Calculated properties

Crystal  Symmetry  Functional  Refractive index n  n_max − n_min  experiment
rutile-type O₂Zr  P4₂/mnm, tetragonal  PBEsol, of the electrons alone  2.268  0.140  O2Zr (baddeleyite, P21/c): size of the birefringence = 0.07 (single crystal, at 589 nm); O2Zr (phase not stated): refractive index = 2.173